When SiSO [No. 24] is calculated with r2SCAN meta-GGA (remark: doubtful: the cell and its end members may not have kept one structure), the ΔH_mix relative to SiS2 (I-42d) and SiO2 (I-42d) is 97.98 meV/atom.